crystal, symmetry, system, method, remark, result
trigonal Hf3ZrSb2As2, No. 156, "neutral arsenic interstitial, supercell size: 32 atoms", HISS, -, density of states within about 0.4 eV of the Fermi level 0.306 states/eV per atom
NaAlSe2, I-42d, "(110) surface, 9.4 Å film", r²SCAN, -, ionization energy 5.8 eV
tetragonal CdZnGe2As4, No. 82, -, PET-MAD-S 1.6+D3(BJ) (machine-learned potential), -, bulk modulus 65 GPa
monoclinic ScSeS, No. 12, "neutral antisite scandium on the selenium sublattice, 36-atom supercell, referenced to the pure elements", GGA-PBEsol, -, formation energy -1.5 eV
monoclinic Cs2KRbTe6, No. 8, -, GGA-PBEsol, -, mean electron effective mass 0.58 m_e
Fe3Al, Fm-3m, "Ge substituting for Al, 1 in 8", GGA-PBEsol, doubtful, net spin moment of the cell 45.65 μB
monoclinic Sc2Sb2Se3Te3, No. 8, "free-standing 2D crystal, 2-layer slab", rVV10, doubtful, ionization energy 4.3 eV
orthorhombic LaPtGe2(001) surface, No. 63, 8.8 Å slab, HISS, -, work function 4.0 eV